At the r2SCAN+rVV10 with HSE06 band edges level, Bi(0001)/SnO2(110) (rutile structure) shows a Schottky barrier height for electrons of -0.47 eV.
According to r2SCAN+rVV10 with HSE06 band edges, Pnma HfSi(001) on R-3c Al6Ge5(11-20) (remark: this method failed a lab check: a barrier's change between two metals on one substrate) has a Schottky barrier height for electrons of 0.56 eV and a Schottky barrier height for holes of 0.24 eV.
At the r2SCAN+rVV10 with HSE06 band edges level, an orthorhombic Co2Si(100) contact on cubic AlP(110) (remark: this method failed a lab check: a barrier's change between two metals on one substrate) shows a Schottky barrier height for electrons of 0.90 eV and a Schottky barrier height for holes of 1.36 eV.
At the r2SCAN+rVV10 with HSE06 band edges level, a cubic VN(100) contact on hexagonal PrBr3(10-11) (remark: this method failed a lab check: a barrier's change between two metals on one substrate; 4f levels left out) shows a Schottky barrier height for electrons of 0.61 eV and a Schottky barrier height for holes of 3.70 eV.
According to r2SCAN+rVV10 with HSE06 band edges, Rh(111)/ZrSiO4(101) (zircon structure) has a Schottky barrier height for electrons of 3.50 eV.
At the r2SCAN+rVV10 with HSE06 band edges level, Pm-3m CuAu3(110) on F-43m CdS(110) (remark: this method failed a lab check: a barrier's change between two metals on one substrate) shows a Schottky barrier height for electrons of 0.72 eV and a Schottky barrier height for holes of 1.39 eV.
According to r2SCAN with HSE06 band edges, the interface between Zr3Au and ZnO(0001) (remark: this method failed its lab check) has a Schottky barrier height for electrons of -0.68 eV and a Schottky barrier height for holes of 3.18 eV.
According to r2SCAN+rVV10 with HSE06 band edges, P-3m1 Ag2F(01-11) on P21/m V2O5(001) (remark: this method failed a lab check: a barrier's change between two metals on one substrate) has a Schottky barrier height for electrons of 0.35 eV and a Schottky barrier height for holes of 2.48 eV.
At the r2SCAN with HSE06 band edges level, HfSn on c-BN(001) (remark: this method failed its lab check) shows a Schottky barrier height for electrons of 2.54 eV and a Schottky barrier height for holes of 3.24 eV.
According to r2SCAN+rVV10 with HSE06 band edges, Co(0001)/YPO4(100) (zircon structure) has a Schottky barrier height for electrons of 3.57 eV.
According to r2SCAN with HSE06 band edges, the interface between Nb and F-terminated diamond(110) (remark: this method failed its lab check) has a Schottky barrier height for electrons of 0.73 eV and a Schottky barrier height for holes of 4.56 eV.
According to r2SCAN+rVV10 with HSE06 band edges, a hcp Lu(0001) contact on trigonal CaZn2As2(0001) (remark: this method failed a lab check: a barrier's change between two metals on one substrate) has a Schottky barrier height for electrons of 0.86 eV and a Schottky barrier height for holes of 0.36 eV.
At the r2SCAN+rVV10 with HSE06 band edges level, a hexagonal Nb5N6(0001) contact on orthorhombic InS(010) (remark: this method failed a lab check: a barrier's change between two metals on one substrate) shows a Schottky barrier height for electrons of 1.25 eV and a Schottky barrier height for holes of 0.64 eV.
At the r2SCAN+rVV10 with HSE06 band edges level, monolayer HfS2 supported on Pb(111) (remark: this method failed a lab check: a barrier's change between two contacts, against spectra) shows a Schottky barrier height for electrons of 0.25 eV and a Schottky barrier height for holes of 1.803 eV.
According to r2SCAN+rVV10 with HSE06 band edges, monolayer WSSe (Se side down) supported on In(001) (remark: this method failed a lab check: a barrier's change between two contacts, against spectra) has a Schottky barrier height for electrons of 0.822 eV and a Schottky barrier height for holes of 1.108 eV.
At the r2SCAN+rVV10 with HSE06 band edges level, In(101)/BaF2(111) (fluorite structure) shows a Schottky barrier height for electrons of 2.97 eV.
At the r2SCAN+rVV10 with HSE06 band edges level, an orthorhombic TiSi(110) contact on cubic TiCoSb(110) (remark: this method failed a lab check: a barrier's change between two metals on one substrate) shows a Schottky barrier height for electrons of 0.58 eV and a Schottky barrier height for holes of 0.82 eV.
At the r2SCAN with HSE06 band edges level, the interface between IrSn2 and GaN(0001) (remark: this method failed its lab check) shows a Schottky barrier height for electrons of 0.72 eV and a Schottky barrier height for holes of 2.43 eV.
According to r2SCAN with HSE06 band edges, the interface between Au3In and Si(110) (remark: this method failed its lab check) has a Schottky barrier height for electrons of 0.70 eV and a Schottky barrier height for holes of 0.42 eV.
According to r2SCAN+rVV10 with HSE06 band edges, a rhombohedral Y2C(10-14) contact on tetragonal K2MgH4(001) (remark: this method failed a lab check: a barrier's change between two metals on one substrate) has a Schottky barrier height for electrons of 1.07 eV and a Schottky barrier height for holes of 3.53 eV.
According to r2SCAN with HSE06 band edges, the interface between Sm and CdTe(001) (remark: this method failed a lab check: a barrier's change between two contacts on one III–V crystal; this method failed a lab check: a barrier's change between two nitrides or other such compounds on Si or Ge; 4f levels left out) has a Schottky barrier height for electrons of -0.20 eV and a Schottky barrier height for holes of 1.44 eV.
According to r2SCAN+rVV10 with HSE06 band edges, P213 CoSi(110) on F-43m DyNiSb(110) (remark: this method failed a lab check: a barrier's change between two metals on one substrate; 4f levels left out) has a Schottky barrier height for electrons of 0.10 eV and a Schottky barrier height for holes of 0.33 eV.
At the r2SCAN with HSE06 band edges level, the interface between ScSi and AlGaN2(10-10) (remark: this method failed its lab check) shows a Schottky barrier height for electrons of 1.72 eV and a Schottky barrier height for holes of 2.47 eV.
At the r2SCAN with HSE06 band edges level, the interface between NiSi and AlP(110) (remark: this method failed a lab check: a barrier's change between two contacts on one III–V crystal; this method failed a lab check: a barrier's change between two nitrides or other such compounds on Si or Ge) shows a Schottky barrier height for electrons of 0.62 eV and a Schottky barrier height for holes of 1.64 eV.
According to r2SCAN+rVV10 with HSE06 band edges, a CsCl-type ThTe(100) contact on tetragonal ZrO2(100) (remark: this method failed a lab check: a barrier's change between two metals on one substrate) has a Schottky barrier height for electrons of 0.54 eV and a Schottky barrier height for holes of 5.15 eV.
At the r2SCAN with HSE06 band edges level, the interface between Nb3Ga and CdZnTe2(001) (remark: this method failed its lab check) shows a Schottky barrier height for electrons of 0.78 eV and a Schottky barrier height for holes of 0.70 eV.
According to r2SCAN with HSE06 band edges, TaPd2 on H-terminated diamond(110) (remark: this method failed its lab check) has a Schottky barrier height for electrons of 4.84 eV and a Schottky barrier height for holes of 0.46 eV.
At the r2SCAN+rVV10 with HSE06 band edges level, a tetragonal V3B2(201) contact on perovskite YScO3(001) (remark: this method failed a lab check: a barrier's change between two metals on one substrate) shows a Schottky barrier height for electrons of 2.25 eV and a Schottky barrier height for holes of 4.05 eV.
At the r2SCAN+rVV10 with HSE06 band edges level, Pt3Sn(111)/HfO2(110) (polar orthorhombic hafnia structure) shows a Schottky barrier height for electrons of 3.21 eV.
According to r2SCAN with HSE06 band edges, Bi on ZnO(000-1) (remark: this method failed its lab check) has a Schottky barrier height for electrons of 0.66 eV and a Schottky barrier height for holes of 1.84 eV.
At the r2SCAN with HSE06 band edges level, Nb3Pb on 6H-SiC(000-1) (remark: this method failed its lab check) shows a Schottky barrier height for electrons of 1.50 eV and a Schottky barrier height for holes of 1.41 eV.
At the r2SCAN with HSE06 band edges level, the interface between Lu5Si3 and Si(001), with segregated N (remark: this method failed its lab check) shows a Schottky barrier height for electrons of 0.19 eV and a Schottky barrier height for holes of 0.93 eV.